Calculated properties

formula & symmetry & method & electron band mass [mₑ] \\
\hline
Mg2Zn3S2Se3 & Imm2 & vdW-DF2 & 0.16 \\